DFT results

HSE06 gives As substituting for Pb (5-fold site) in Cs3NaPb4 (space group P21/m) (1 in 16) a calculated largest gap near EF of 0.221 eV and a calculated occupied-unoccupied gap of 0.000 eV.
SevenNet-0 (machine-learned potential) gives YPd4Sb2 (space group P42/mnm) a Hill-averaged shear modulus GH of 25.12 GPa, a VRH Young's modulus of 70.47 GPa, a C11 of 130.8 GPa, a C12 of 108.2 GPa, a C13 of 109.7 GPa and a C33 of 183.6 GPa.
r²SCAN predicts that Ba2MgOSr (space group P4/mmm, no. 123) has a density of states within about 0.4 eV of the Fermi energy of 0.748 states/eV per atom.
GGA-PBEsol gives a neutral Li-site vacancy (8-fold site) in Li9NS3 (space group Pm-3m, no. 221) (52 atoms per supercell) a calculated largest gap near EF of 2.508 eV and a calculated occupied-unoccupied gap of 0.000 eV.